Task: estimate the transition-state theory on rev-vdW-DF2//r²SCAN+rVV10 result for the reaction N-H* + Ru(C6H6)(chd) → N-Ru(C6H6)(chd·H)* (Ru(C6H6)(chd) = (benzene)(1,3-cyclohexadiene)ruthenium) on amorphous Si3N4 film surface with NH2 and NH site densities of 4.3 and 4.3 nm⁻², respectively (1.16 nm² cell, gas at 10 Pa) (remark: this method missed its lab check on sticking probabilities; a lower path may exist; its edge-sharing tetrahedra may be unusually reactive; one patch of a glass that a learned potential made; other bonds change too; the slab has a lower form).
Answer: Arrhenius parameter E_a for the rate constant from the adsorbed state at 250 °C 1.63 eV, decadic logarithm of the rate coefficient in s⁻¹ for reaction out of the adsorbed state at 250 °C -2.4, decadic logarithm of the reverse reaction rate constant, k in s⁻¹, at 250 °C 7.5 and log10(forward TOF / s⁻¹) at 250 °C, without the back reaction -9.7

Q: What does transition-state theory on ωB97M-V//r²SCAN+rVV10 give for the reaction OH* + Hacac → acac* + H2O (Hacac = acetylacetone (enol)) on non-crystalline Al2O3 with 7.2 surface OH groups per square nanometer (1.11 nm² cell, gas at 10 Pa) (remark: r2SCAN+rVV10 missed its lab check on sticking probabilities; one patch of a glass that a learned potential made; the slab has a lower form)?
A: The Arrhenius parameter E_a for the rate constant from the adsorbed state at 250 °C is 0.59 eV, the decadic logarithm of the rate coefficient in s⁻¹ for reaction out of the adsorbed state at 250 °C is 7.3 and the log10 of the reaction probability at 250 °C is -0.1.

Task: estimate the transition-state theory on optB88-vdW//r²SCAN+rVV10 result for the reaction SiH2(NEt2)2 → C8H21N2Si* + H* (by C-H scission; SiH2(NEt2)2 = bis(diethylamino)silane) at a full inhibitor layer of butanethiol (bound by BuSH → C4H9S* + ½ H2; 5.9 per nm²) on Mo (110), bare (1.54 nm² cell, gas at 10 Pa) (remark: not checked against measurements; from a constrained structure, not a true saddle; with estimated vibrations).
Answer: Arrhenius parameter E_a for the rate constant from the adsorbed state at 250 °C 5.07 eV, decadic logarithm of the rate coefficient in s⁻¹ for reaction out of the adsorbed state at 250 °C -37.1 and log10 of the reaction probability at 250 °C -50.2

Task: estimate the transition-state theory on rev-vdW-DF2//r²SCAN+rVV10 result for the reaction HfCp(NMe2)3 → C11H22HfN3* + H* (by C-H scission; HfCp(NMe2)3 = (cyclopentadienyl)tris(dimethylamido)hafnium) at a full inhibitor layer of butanal (bound by butanal → C4H7O* + ½ H2; 3.8 per nm²) on Ru (0001), bare (1.57 nm² cell, gas at 10 Pa) (remark: not checked against measurements; an unconfirmed saddle; with estimated vibrations).
Answer: Arrhenius parameter E_a for the rate constant from the adsorbed state at 250 °C 0.95 eV, decadic logarithm of the rate coefficient in s⁻¹ for reaction out of the adsorbed state at 250 °C -0.8 and log10 of the reaction probability at 250 °C -15.3

Task: estimate the transition-state theory on optB88-vdW//r²SCAN+rVV10 result for the reaction OH* + Si(nBu)(OH)3 → C4H11O3Si* + H2O (Si(nBu)(OH)3 = butyltrihydroxysilane) on non-crystalline SiO2 with 4.1 surface OH groups per square nanometer (1.45 nm² cell, gas at 10 Pa) (remark: r2SCAN+rVV10 missed its lab check on sticking probabilities; one patch of a glass that a learned potential made; the adsorbed and transition states count from slightly different forms of the surface; the reference surface relaxed to a lower form; the slab has a lower form; with estimated vibrations).
Answer: Arrhenius parameter E_a for the rate constant from the adsorbed state at 250 °C 1.37 eV and decadic logarithm of the rate coefficient in s⁻¹ for reaction out of the adsorbed state at 250 °C 0.2

Task: estimate the transition-state theory on r²SCAN+rVV10 result for the reaction [C8H17S]* + Ru(EtCp)2 → EtCp* + [C8H17S]Ru(EtCp) (Ru(EtCp)2 = bis(ethylcyclopentadienyl)ruthenium) at a full inhibitor layer of 1-octanethiol (bound by OctSH → C8H17S* + ½ H2; 6.1 per nm²) on Cu (111), bare (1.48 nm² cell, gas at 10 Pa) (remark: not checked against measurements; an inhibitor lifts off the surface, over an unknown barrier; from a constrained structure, not a true saddle; with estimated vibrations).
Answer: Arrhenius parameter E_a for the rate constant from the adsorbed state at 250 °C 8.60 eV, log10(A / s⁻¹) for the reaction from the adsorbed state at 250 °C 13.9, decadic logarithm of the rate coefficient in s⁻¹ for reaction out of the adsorbed state at 250 °C -68.9 and log10 of the reaction probability at 250 °C -83.9

Q: What does transition-state theory on r²SCAN+rVV10 give for the reaction Hf(NMe2)4 → C8H23HfN4* + H* (by C-H scission; Hf(NMe2)4 = tetrakis(dimethylamido)hafnium) at a full inhibitor layer of ethanol (bound by EtOH → C2H5O* + ½ H2; 6.7 per nm²), less one molecule per cell, on W (110), bare (1.48 nm² cell, gas at 10 Pa) (remark: not checked against measurements; the reference layer relaxed to a lower form; with estimated vibrations)?
A: The Arrhenius parameter E_a for the rate constant from the adsorbed state at 250 °C is 1.16 eV, the log10(A / s⁻¹) for the reaction from the adsorbed state at 250 °C is 8.5, the decadic logarithm of the rate coefficient in s⁻¹ for reaction out of the adsorbed state at 250 °C is -2.7, the decadic logarithm of the reverse reaction rate constant, k in s⁻¹, at 250 °C is 11.1 and the log10 of the reaction probability at 250 °C is -16.0.

Task: estimate the transition-state theory on optB88-vdW//r²SCAN+rVV10 result for the reaction MoF6 → MoF6* (between the inhibitors) at a full inhibitor layer of butanethiol (bound by BuSH → C4H9S* + ½ H2; 5.6 per nm²), less one molecule per cell, on pristine TiN(100) (1.78 nm² cell, gas at 10 Pa) (remark: not checked against measurements; from a constrained structure, not a true saddle; the adsorbed precursor is ionized, so this holds only at about one per cell; the inhibitors move aside, over an unknown barrier; the reference layer relaxed to a lower form; the top may be a constrained point on the way into the layer; with estimated vibrations).
Answer: Arrhenius parameter E_a for the rate constant from the adsorbed state at 400 °C 0.22 eV and decadic logarithm of the rate coefficient in s⁻¹ for reaction out of the adsorbed state at 400 °C 10.5

Q: What does transition-state theory on r²SCAN+rVV10 give for the reaction N-H* + hexyne → N-(hexyne·H)* (hexyne = 3-hexyne) on AlN(0001) surface terminated by NH2 on three quarters of the top Al and by NH3 on the remaining quarter (1.00 nm² cell, gas at 10 Pa) (remark: this method missed its lab check on sticking probabilities; a higher saddle may lie on the way; a lower path may exist; the polar slab has an unscreened field)?
A: The Arrhenius parameter E_a for the rate constant from the adsorbed state at 250 °C is 1.85 eV, the log10(A / s⁻¹) for the reaction from the adsorbed state at 250 °C is 11.3, the decadic logarithm of the rate coefficient in s⁻¹ for reaction out of the adsorbed state at 250 °C is -6.5, the decadic logarithm of the reverse reaction rate constant, k in s⁻¹, at 250 °C is -2.9 and the log10(forward TOF / s⁻¹) at 250 °C, without the back reaction is -14.6.

Q: What does transition-state theory on ωB97M-V//r²SCAN+rVV10 give for the reaction O-H* + MoOF4 → O-MoOF3* + HF on amorphous WO3 with 4.1 × 10¹⁴ OH/cm² (model of W native oxide) (1.46 nm² cell, gas at 10 Pa) (remark: r2SCAN+rVV10 missed its lab check on sticking probabilities; an unconfirmed saddle; one patch of a glass that a learned potential made; with estimated vibrations)?
A: The Arrhenius parameter E_a for the rate constant from the adsorbed state at 250 °C is 0.51 eV, the decadic logarithm of the rate coefficient in s⁻¹ for reaction out of the adsorbed state at 250 °C is 8.3, the decadic logarithm of the reverse reaction rate constant, k in s⁻¹, at 250 °C is 12.9 and the log10 of the reaction probability at 250 °C is -0.5.

Task: estimate the transition-state theory on ωB97M-V//r²SCAN+rVV10 result for the reaction C4H10O3P* + H2 → BuPO3H2 + H* at a full inhibitor layer of butylphosphonic acid (bound by BuPO3H2 + OH* → PC4H10O3* + H2O; 3.3 per nm²) on non-crystalline HfO2 with 6.7 surface OH groups per square nanometer (1.19 nm² cell, gas at 10 Pa) (remark: r2SCAN+rVV10 missed its lab check on layers' densities and losses; one patch of a glass that a learned potential made).
Answer: Arrhenius parameter E_a for the rate constant from the adsorbed state at 250 °C 1.84 eV, decadic logarithm of the rate coefficient in s⁻¹ for reaction out of the adsorbed state at 250 °C -9.2 and log10 of the reaction probability at 250 °C -31.6

Task: estimate the transition-state theory on r²SCAN+rVV10 result for the reaction O-H* + SiH4 → O-SiH3* + H2 on amorphous Si2N2O (1.7 NH2/nm², 3.4 OH/nm², 3.4 NH/nm²) (1.18 nm² cell, gas at 10 Pa) (remark: this method missed its lab check on sticking probabilities; its edge-sharing tetrahedra may be unusually reactive; one patch of a glass that a learned potential made; the slab has a lower form).
Answer: Arrhenius parameter E_a for the rate constant from the adsorbed state at 250 °C 1.27 eV, log10(A / s⁻¹) for the reaction from the adsorbed state at 250 °C 11.6, decadic logarithm of the rate coefficient in s⁻¹ for reaction out of the adsorbed state at 250 °C -0.6, decadic logarithm of the reverse reaction rate constant, k in s⁻¹, at 250 °C -7.5 and log10 of the reaction probability at 250 °C -13.2

Task: estimate the transition-state theory on rev-vdW-DF2//r²SCAN+rVV10 result for the reaction MoO2Cl2 → MoO2Cl* + Cl* on (0001) facet of wurtzite-type ZnO bearing 5.6 bridging hydroxyl (OH) groups per square nanometer (1.08 nm² cell, gas at 10 Pa) (remark: this method missed its lab check on sticking probabilities; a higher saddle may lie on the way; a lower path may exist; includes a rearrangement of the surface; other bonds change too; the polar slab has an unscreened field).
Answer: Arrhenius parameter E_a for the rate constant from the adsorbed state at 250 °C 0.20 eV, decadic logarithm of the rate coefficient in s⁻¹ for reaction out of the adsorbed state at 250 °C 10.7 and log10(forward TOF / s⁻¹) at 250 °C, without the back reaction 4.2